{"compound": "Mo₃P (trimolybdenum phosphide)", "space_group": "I-42m, no. 121", "system": "(101) surface plane, terminated by 2 P over Mo and, on the other side, terminated by Mo over Mo and Mo", "method": "r2SCAN", "mean surface energy γ [J/m²]": 2.55, "mean direction-averaged surface stress (tensile positive) [N/m]": 2.5}
{"compound": "Co2 Ge3 Y3", "space_group": "Cmcm, no. 63", "system": "(001) surface plane, terminated by Y over Co and, on the other side, terminated by YGe over Y", "method": "r2SCAN", "mean surface energy γ [J/m²]": 1.24, "mean direction-averaged surface stress (tensile positive) [N/m]": 1.2}